LaTa3W2MoS12 (P-1) / r²SCAN+rVV10 / E_f: -1.27 eV/atom